crystal	space group	method	result
Fr2LiMnH6	#164	DFT (r2SCAN)	mean net atomic charge of Fr from Bader analysis 0.81 e; mean net atomic charge of Li from Bader analysis 0.87 e; mean net atomic charge of Mn from Bader analysis 0.92 e; mean net atomic charge of H from Bader analysis -0.57 e
Nb2Ni9Ga	#123	DFT (r2SCAN)	mean net atomic charge of Nb from Bader analysis 1.27 e; mean net atomic charge of Ni from Bader analysis -0.33 e; mean net atomic charge of Ga from Bader analysis 0.38 e
C17H18O4	#9	r²SCAN+rVV10	mean net atomic charge of C from Bader analysis 0.19 e; mean net atomic charge of H from Bader analysis 0.08 e; mean net atomic charge of O from Bader analysis -1.17 e
LiLaIn2Br6	P21/c	r²SCAN+rVV10	mean net atomic charge of Li from Bader analysis 0.92 e; mean net atomic charge of La from Bader analysis 2.00 e; mean net atomic charge of In from Bader analysis 0.75 e; mean net atomic charge of Br from Bader analysis -0.74 e
Ni3Pd2AuSe8	#160	DFT (r2SCAN)	mean net atomic charge of Ni from Bader analysis 0.54 e; mean net atomic charge of Pd from Bader analysis 0.21 e; mean net atomic charge of Au from Bader analysis 0.03 e; mean net atomic charge of Se from Bader analysis -0.26 e
CaPd4Al6	P-6m2	DFT (r2SCAN)	mean net atomic charge of Ca from Bader analysis 1.42 e; mean net atomic charge of Pd from Bader analysis -2.68 e; mean net atomic charge of Al from Bader analysis 1.55 e
Y3InN2	P63/mmc	DFT (r2SCAN)	mean net atomic charge of Y from Bader analysis 1.75 e; mean net atomic charge of In from Bader analysis -1.23 e; mean net atomic charge of N from Bader analysis -2.02 e
NaLa2TaO6	#14	DFT (r2SCAN)	mean net atomic charge of Na from Bader analysis 0.87 e; mean net atomic charge of La from Bader analysis 2.16 e; mean net atomic charge of Ta from Bader analysis 2.96 e; mean net atomic charge of O from Bader analysis -1.36 e
PdPtZn2	#123	DFT (r2SCAN)	mean net atomic charge of Pd from Bader analysis -0.46 e; mean net atomic charge of Pt from Bader analysis -0.69 e; mean net atomic charge of Zn from Bader analysis 0.57 e
beryllium silicate	#148	DFT (r2SCAN)	mean net atomic charge of Be from Bader analysis 1.77 e; mean net atomic charge of Si from Bader analysis 3.33 e; mean net atomic charge of O from Bader analysis -1.72 e
MnTeI	Pmmn	r²SCAN+rVV10	mean net atomic charge of Mn from Bader analysis 1.02 e; mean net atomic charge of Te from Bader analysis -0.57 e; mean net atomic charge of I from Bader analysis -0.46 e
YNpCl6	#5	r²SCAN+rVV10	mean net atomic charge of Y from Bader analysis 2.17 e; mean net atomic charge of Np from Bader analysis 2.10 e; mean net atomic charge of Cl from Bader analysis -0.71 e
Ca5Sn3	I4/mcm	DFT (r2SCAN)	mean net atomic charge of Ca from Bader analysis 1.32 e; mean net atomic charge of Sn from Bader analysis -2.20 e
Hf3Ni4As4	#121	DFT (r2SCAN)	mean net atomic charge of Hf from Bader analysis 1.70 e; mean net atomic charge of Ni from Bader analysis -0.46 e; mean net atomic charge of As from Bader analysis -0.82 e
MoIr3	Pmmn	DFT (r2SCAN)	mean net atomic charge of Mo from Bader analysis 1.19 e; mean net atomic charge of Ir from Bader analysis -0.40 e
LaSb2O6	#162	DFT (r2SCAN)	mean net atomic charge of La from Bader analysis 2.28 e; mean net atomic charge of Sb from Bader analysis 2.76 e; mean net atomic charge of O from Bader analysis -1.30 e
Sr2Cu15Zn2	#166	DFT (r2SCAN)	mean net atomic charge of Sr from Bader analysis 1.35 e; mean net atomic charge of Cu from Bader analysis -0.20 e; mean net atomic charge of Zn from Bader analysis 0.16 e
YRh2Si2	#139	DFT (r2SCAN)	mean net atomic charge of Y from Bader analysis 1.77 e; mean net atomic charge of Rh from Bader analysis -1.09 e; mean net atomic charge of Si from Bader analysis 0.20 e
CaGa2Al6	#123	DFT (r2SCAN)	mean net atomic charge of Ca from Bader analysis 1.36 e; mean net atomic charge of Ga from Bader analysis -1.70 e; mean net atomic charge of Al from Bader analysis 0.34 e
NaBi2Cl7	#2	r²SCAN+rVV10	mean net atomic charge of Na from Bader analysis 0.91 e; mean net atomic charge of Bi from Bader analysis 1.77 e; mean net atomic charge of Cl from Bader analysis -0.64 e
Cs2PtU3O12	#166	DFT (r2SCAN)	mean net atomic charge of Cs from Bader analysis 0.92 e; mean net atomic charge of Pt from Bader analysis 1.80 e; mean net atomic charge of U from Bader analysis 3.02 e; mean net atomic charge of O from Bader analysis -1.06 e
Na2CuRhCl6	#146	DFT (r2SCAN)	mean net atomic charge of Na from Bader analysis 0.89 e; mean net atomic charge of Cu from Bader analysis 0.82 e; mean net atomic charge of Rh from Bader analysis 0.96 e; mean net atomic charge of Cl from Bader analysis -0.59 e
BaIrN	P42/mmc	DFT (r2SCAN)	mean net atomic charge of Ba from Bader analysis 1.36 e; mean net atomic charge of Ir from Bader analysis -0.11 e; mean net atomic charge of N from Bader analysis -1.25 e
TiV4Ir5	#51	DFT (r2SCAN)	mean net atomic charge of Ti from Bader analysis 1.44 e; mean net atomic charge of V from Bader analysis 1.21 e; mean net atomic charge of Ir from Bader analysis -1.25 e
Zr3Si	#139	DFT (r2SCAN)	mean net atomic charge of Zr from Bader analysis 0.59 e; mean net atomic charge of Si from Bader analysis -1.76 e
TbPaSe4	#12	r²SCAN+rVV10	mean net atomic charge of Tb from Bader analysis 1.87 e; mean net atomic charge of Pa from Bader analysis 2.17 e; mean net atomic charge of Se from Bader analysis -1.01 e
Nb14VSn	#123	DFT (r2SCAN)	mean net atomic charge of Nb from Bader analysis 0.05 e; mean net atomic charge of V from Bader analysis 0.29 e; mean net atomic charge of Sn from Bader analysis -0.96 e
Pd2CrSe6	#12	r²SCAN+rVV10	mean net atomic charge of Pd from Bader analysis 0.30 e; mean net atomic charge of Cr from Bader analysis 1.23 e; mean net atomic charge of Se from Bader analysis -0.30 e
LaAuGa	#12	DFT (r2SCAN)	mean net atomic charge of La from Bader analysis 1.57 e; mean net atomic charge of Au from Bader analysis -1.22 e; mean net atomic charge of Ga from Bader analysis -0.34 e
Sc3PdAl3Ge2	P-62m	DFT (r2SCAN)	mean net atomic charge of Sc from Bader analysis 1.50 e; mean net atomic charge of Pd from Bader analysis -3.43 e; mean net atomic charge of Al from Bader analysis 1.28 e; mean net atomic charge of Ge from Bader analysis -2.46 e
La2Pd4AgZn3	#115	DFT (r2SCAN)	mean net atomic charge of La from Bader analysis 1.60 e; mean net atomic charge of Pd from Bader analysis -0.81 e; mean net atomic charge of Ag from Bader analysis -0.26 e; mean net atomic charge of Zn from Bader analysis 0.10 e
manganese dioxide	#84	r²SCAN+U	mean net atomic charge of Mn from Bader analysis 2.02 e; mean net atomic charge of O from Bader analysis -1.01 e